bare TiN(100), one impact of a neutral 50 eV Ar atom, incident at 30° from the normal, on a line that passes 0.06 Å from N at the top and 1.98 Å from Ti 0.2 Å below the top, slab at 0 K, depths below the host's highest atom, negative above it by r²SCAN molecular dynamics (remark: one trajectory, not a mean) → nearest-neighbor distance of the projectile at t = 26.3 fs 1.30 Å, nearest-neighbor distance of the projectile at t = 27.5 fs 1.31 Å, nearest-neighbor distance of the projectile at t = 62.8 fs 2.37 Å, nearest-neighbor distance of the projectile at t = 150.7 fs 2.53 Å, nearest-neighbor distance of the projectile at t = 193.5 fs 3.35 Å, nearest-neighbor distance of the projectile at t = 219.7 fs 4.26 Å